Computed values

When HfO2, tetragonal, S.G. P42/nmc, 12.5% of cation sites occupied by Ce (clamped to the polar phase's (111) plane at -2% biaxial strain, in its own lowest orientation, one quasi-random Hf28Ce4O64 cell) is calculated with DFT (r2SCAN) (remark: the same calculation in r2SCAN+rVV10 missed its lab check; the tetragonal cell is distorted, and is tetragonal only on average), the energy difference from the polar Pca2_1 film, E − E_film(Pca2_1) is 23.2 meV per formula unit.

We ran r²SCAN+rVV10 on ZrO2, tetragonal, S.G. P42/nmc, 6.25% of cation sites occupied by Sn (clamped to the polar phase's (001) plane at -2% biaxial strain, in its own lowest orientation, one quasi-random Zr30Sn2O64 cell) (remark: this method missed its lab check) and found that its energy difference from the polar Pca2_1 film, E − E_film(Pca2_1) is 19.9 meV per formula unit.

When monoclinic (P21/c) Hf0.5Zr0.5O2 with Ti on 12.5% of the cation sites (clamped to the polar phase's (001) plane at 0% biaxial strain, in its own lowest orientation, one quasi-random Hf14Zr14Ti4O64 cell) is calculated with DFT-PBEsol (remark: not checked against measurements), the energy difference from the polar Pca2_1 film, E − E_film(Pca2_1) is -55.1 meV per formula unit.

When polar orthorhombic (Pca21) HfO2 with Sr on 3.12% of the cation sites and compensating vacancies on 1.56% of the O sites (clamped to the polar phase's (001) plane at +2% biaxial strain, in its own lowest orientation, one quasi-random Hf31SrO63 cell) is calculated with DFT (LDA) (remark: not checked against measurements), the energy difference from the polar Pca2_1 film, E − E_film(Pca2_1) is -15.0 meV per formula unit.

We ran DFT (r2SCAN) on tetragonal P42/nmc HfO2 with Sr substituting 6.25% of the cation sites and charge-compensating vacancies on 3.12% of the O sites (clamped to the polar phase's (111) plane at +2% biaxial strain, in its own lowest orientation, one quasi-random Hf30Sr2O62 cell) (remark: the same calculation in r2SCAN+rVV10 missed its lab check; the polar phase is strongly distorted; the tetragonal cell is distorted, and is tetragonal only on average) and found that its energy difference from the polar Pca2_1 film, E − E_film(Pca2_1) is -13.0 meV per formula unit.

When Hf0.5Zr0.5O2 + 6.25 at.% Sr (cation basis), orthorhombic Pbca, antipolar, with 3.12% of O sites empty to balance the dopant charge (clamped to the polar phase's (111) plane at 0% biaxial strain, in its own lowest orientation, one quasi-random Hf15Zr15Sr2O62 cell) is calculated with DFT-PBEsol (remark: not checked against measurements), the energy difference from the polar Pca2_1 film, E − E_film(Pca2_1) is -18.5 meV per formula unit.

When polar orthorhombic (Pca21) ZrO2 with uncompensated vacancies on 3.12% of the O sites (clamped to the polar phase's (111) plane at 0% biaxial strain, in its own lowest orientation, Zr32O62 cell) is calculated with DFT (r2SCAN) (remark: not checked against measurements), the energy difference from the polar Pca2_1 film, E − E_film(Pca2_1) is 0.0 meV per formula unit.

We ran DFT-PBEsol on HfO2 + 6.25 at.% La (cation basis), orthorhombic Pbca, antipolar, with 1.56% of O sites empty to balance the dopant charge (clamped to the polar phase's (001) plane at -2% biaxial strain, in its own lowest orientation, one quasi-random Hf30La2O63 cell) (remark: not checked against measurements) and found that its energy difference from the polar Pca2_1 film, E − E_film(Pca2_1) is -36.5 meV per formula unit.

When La-doped m-ZrO2 (P21/c), 12.5 cat% La, with 3.12% compensating O vacancies (clamped to the polar phase's (001) plane at +2% biaxial strain, in its own lowest orientation, one quasi-random Zr28La4O62 cell) is calculated with HSE06 on r²SCAN+rVV10 geometries (remark: not checked against measurements; the polar phase is strongly distorted), the energy difference from the polar Pca2_1 film, E − E_film(Pca2_1) is -50.6 meV per formula unit.

We ran DFT-PBEsol on Pbcn-phase Hf0.5Zr0.5O2 with Sn substituting 6.25% of the cations (clamped to the polar phase's (001) plane at -2% biaxial strain, in its own lowest orientation, one quasi-random Hf15Zr15Sn2O64 cell) (remark: not checked against measurements) and found that its energy difference from the polar Pca2_1 film, E − E_film(Pca2_1) is 27.6 meV per formula unit.

We ran DFT-PBEsol on tetragonal P42/nmc Hf0.5Zr0.5O2 with Ba substituting 6.25% of the cation sites and charge-compensating vacancies on 3.12% of the O sites (clamped to the polar phase's (001) plane at +2% biaxial strain, in its own lowest orientation, one quasi-random Hf15Zr15Ba2O62 cell) (remark: the same calculation in r2SCAN+rVV10 missed its lab check; the tetragonal cell is distorted, and is tetragonal only on average) and found that its energy difference from the polar Pca2_1 film, E − E_film(Pca2_1) is 0.2 meV per formula unit.

We ran HSE06 on r²SCAN+rVV10 geometries on tetragonal P42/nmc ZrO2 with Mg substituting 6.25% of the cation sites and charge-compensating vacancies on 3.12% of the O sites (clamped to the polar phase's (001) plane at 0% biaxial strain, in its own lowest orientation, one quasi-random Zr30Mg2O62 cell) (remark: the same calculation in r2SCAN+rVV10 missed its lab check; the polar phase is strongly distorted) and found that its energy difference from the polar Pca2_1 film, E − E_film(Pca2_1) is -3.5 meV per formula unit.

We ran HSE06 on r²SCAN+rVV10 geometries on monoclinic (P21/c) Hf0.5Zr0.5O2 with Er on 6.25% of the cation sites and compensating vacancies on 1.56% of the O sites (clamped to the polar phase's (111) plane at +2% biaxial strain, in its own lowest orientation, one quasi-random Hf15Zr15Er2O63 cell) (remark: not checked against measurements) and found that its energy difference from the polar Pca2_1 film, E − E_film(Pca2_1) is 1.8 meV per formula unit.

We ran DFT-PBEsol on Hf0.5Zr0.5O2 (polar orthorhombic Pca2₁) doped with Be on 3.12% of the cation sublattice and charge-balanced by vacancies on 1.56% of O sites (clamped to the polar phase's (111) plane at +2% biaxial strain, in its own lowest orientation, one quasi-random Zr16Hf15BeO63 cell) (remark: not checked against measurements) and found that its energy difference from the polar Pca2_1 film, E − E_film(Pca2_1) is 0.0 meV per formula unit.

When tetragonal P42/nmc Hf0.5Zr0.5O2 with Sr substituting 3.12% of the cation sites and charge-compensating vacancies on 1.56% of the O sites (clamped to the polar phase's (111) plane at +3% biaxial strain, in its own lowest orientation, one quasi-random Zr16Hf15SrO63 cell) is calculated with HSE06 on r²SCAN+rVV10 geometries (remark: the same calculation in r2SCAN+rVV10 missed its lab check; the tetragonal cell is distorted, and is tetragonal only on average), the energy difference from the polar Pca2_1 film, E − E_film(Pca2_1) is -2.7 meV per formula unit.

When Hf0.5Zr0.5O2 (polar orthorhombic Pca2₁) doped with Ga on 12.5% of the cation sublattice and charge-balanced by vacancies on 3.12% of O sites (clamped to the polar phase's (001) plane at 0% biaxial strain, in its own lowest orientation, one quasi-random Hf14Zr14Ga4O62 cell) is calculated with DFT (LDA) (remark: not checked against measurements), the energy difference from the polar Pca2_1 film, E − E_film(Pca2_1) is 0.0 meV per formula unit.

We ran DFT (r2SCAN) on tetragonal P42/nmc HfO2 with Sc substituting 6.25% of the cation sites and charge-compensating vacancies on 1.56% of the O sites (clamped to the polar phase's (111) plane at +3% biaxial strain, in its own lowest orientation, one quasi-random Hf30Sc2O63 cell) (remark: the same calculation in r2SCAN+rVV10 missed its lab check; the tetragonal cell is distorted, and is tetragonal only on average) and found that its energy difference from the polar Pca2_1 film, E − E_film(Pca2_1) is 3.5 meV per formula unit.

We ran HSE06 on r²SCAN+rVV10 geometries on tetragonal P42/nmc ZrO2 with Ba substituting 6.25% of the cation sites and charge-compensating vacancies on 3.12% of the O sites (clamped to the polar phase's (111) plane at +2% biaxial strain, in its own lowest orientation, one quasi-random Zr30Ba2O62 cell) (remark: the same calculation in r2SCAN+rVV10 missed its lab check; the polar phase is strongly distorted; the tetragonal cell is distorted, and is tetragonal only on average) and found that its energy difference from the polar Pca2_1 film, E − E_film(Pca2_1) is -8.6 meV per formula unit.

When Hf0.5Zr0.5O2 + 3.12 at.% Zn (cation basis), orthorhombic Pbca, antipolar, with 1.56% of O sites empty to balance the dopant charge (clamped to the polar phase's (111) plane at -2% biaxial strain, in its own lowest orientation, one quasi-random Zr16Hf15ZnO63 cell) is calculated with DFT-PBEsol (remark: not checked against measurements), the energy difference from the polar Pca2_1 film, E − E_film(Pca2_1) is -16.9 meV per formula unit.

When tetragonal P42/nmc Hf0.5Zr0.5O2 (clamped to the polar phase's (101) plane at +2% biaxial strain, in its own lowest orientation, one quasi-random Hf16Zr16O64 cell) is calculated with DFT (r2SCAN) (remark: the same calculation in r2SCAN+rVV10 missed its lab check; the tetragonal cell is distorted, and is tetragonal only on average), the energy difference from the polar Pca2_1 film, E − E_film(Pca2_1) is 35.8 meV per formula unit.

When monoclinic (P21/c) ZrO2 with Ga on 6.25% of the cation sites and compensating vacancies on 1.56% of the O sites (clamped to the polar phase's (001) plane at -1% biaxial strain, in its own lowest orientation, one quasi-random Zr30Ga2O63 cell) is calculated with r²SCAN+rVV10 (remark: not checked against measurements), the energy difference from the polar Pca2_1 film, E − E_film(Pca2_1) is -19.7 meV per formula unit.

We ran r²SCAN+rVV10 on Y/Ta-codoped HfO2 in the antipolar Pbca phase, 6.25 cation% Y and 6.25 cation% Ta (clamped to the polar phase's (001) plane at 0% biaxial strain, in its own lowest orientation, one quasi-random Hf28Y2Ta2O64 cell) (remark: not checked against measurements) and found that its energy difference from the polar Pca2_1 film, E − E_film(Pca2_1) is -17.8 meV per formula unit.

We ran HSE06 on r²SCAN+rVV10 geometries on polar orthorhombic (Pca21) Hf0.5Zr0.5O2 with Ce on 12.5% of the cation sites (clamped to the polar phase's (111) plane at +2% biaxial strain, in its own lowest orientation, one quasi-random Hf14Zr14Ce4O64 cell) (remark: not checked against measurements) and found that its energy difference from the polar Pca2_1 film, E − E_film(Pca2_1) is 0.0 meV per formula unit.

When HfO2 + 12.5 at.% Y (cation basis), orthorhombic Pbca, antipolar, with 3.12% of O sites empty to balance the dopant charge (clamped to the polar phase's (111) plane at -2% biaxial strain, in its own lowest orientation, one quasi-random Hf28Y4O62 cell) is calculated with HSE06 on r²SCAN+rVV10 geometries (remark: not checked against measurements), the energy difference from the polar Pca2_1 film, E − E_film(Pca2_1) is 5.7 meV per formula unit.

When tetragonal (P42/nmc) HfO2 with Gd on 6.25% of the cation sites and compensating vacancies on 1.56% of the O sites (clamped to the polar phase's (111) plane at +1% biaxial strain, in its own lowest orientation, one quasi-random Hf30Gd2O63 cell) is calculated with HSE06 on r²SCAN+rVV10 geometries (remark: the same calculation in r2SCAN+rVV10 missed its lab check; the tetragonal cell is distorted, and is tetragonal only on average), the energy difference from the polar Pca2_1 film, E − E_film(Pca2_1) is 28.3 meV per formula unit.

We ran HSE06 on r²SCAN+rVV10 geometries on tetragonal (P42/nmc) ZrO2 co-doped with 6.25 at.% La and 6.25 at.% Ta (cation basis) (clamped to the polar phase's (001) plane at +2% biaxial strain, in its own lowest orientation, one quasi-random Zr28La2Ta2O64 cell) (remark: the same calculation in r2SCAN+rVV10 missed its lab check; the tetragonal cell is distorted, and is tetragonal only on average) and found that its energy difference from the polar Pca2_1 film, E − E_film(Pca2_1) is 0.1 meV per formula unit.

When monoclinic ZrO2, space group P21/c, with Ce substituted on 6.25% of the cation sublattice (clamped to the polar phase's (111) plane at +1% biaxial strain, in its own lowest orientation, one quasi-random Zr30Ce2O64 cell) is calculated with HSE06 on r²SCAN+rVV10 geometries (remark: not checked against measurements), the energy difference from the polar Pca2_1 film, E − E_film(Pca2_1) is 28.3 meV per formula unit.

When Ga-doped m-ZrO2 (P21/c), 12.5 cat% Ga, with 3.12% compensating O vacancies (clamped to the polar phase's (111) plane at 0% biaxial strain, in its own lowest orientation, one quasi-random Zr28Ga4O62 cell) is calculated with HSE06 on r²SCAN+rVV10 geometries (remark: not checked against measurements; the polar phase is strongly distorted; the monoclinic phase is strongly distorted), the energy difference from the polar Pca2_1 film, E − E_film(Pca2_1) is 3.7 meV per formula unit.

When HfO2 (polar orthorhombic Pca2₁) doped with Y on 6.25% of the cation sublattice and charge-balanced by vacancies on 1.56% of O sites (clamped to the polar phase's (111) plane at +2% biaxial strain, in its own lowest orientation, one quasi-random Hf30Y2O63 cell) is calculated with DFT (LDA) (remark: not checked against measurements), the energy difference from the polar Pca2_1 film, E − E_film(Pca2_1) is 0.0 meV per formula unit.

When tetragonal P42/nmc ZrO2 with Lu substituting 6.25% of the cation sites and charge-compensating vacancies on 1.56% of the O sites (clamped to the polar phase's (001) plane at 0% biaxial strain, in its own lowest orientation, one quasi-random Zr30Lu2O63 cell) is calculated with DFT-PBEsol (remark: the same calculation in r2SCAN+rVV10 missed its lab check), the energy difference from the polar Pca2_1 film, E − E_film(Pca2_1) is 14.2 meV per formula unit.

When HfO2 (polar orthorhombic Pca2₁) doped with Nd on 6.25% of the cation sublattice and charge-balanced by vacancies on 1.56% of O sites (clamped to the polar phase's (111) plane at 0% biaxial strain, in its own lowest orientation, one quasi-random Hf30Nd2O63 cell) is calculated with HSE06 on r²SCAN+rVV10 geometries (remark: not checked against measurements), the energy difference from the polar Pca2_1 film, E − E_film(Pca2_1) is 0.0 meV per formula unit.

We ran DFT-PBEsol on Be-doped m-HfO2 (P21/c), 3.12 cat% Be, with 1.56% compensating O vacancies (clamped to the polar phase's (001) plane at +2% biaxial strain, in its own lowest orientation, one quasi-random Hf31BeO63 cell) (remark: not checked against measurements) and found that its energy difference from the polar Pca2_1 film, E − E_film(Pca2_1) is -95.2 meV per formula unit.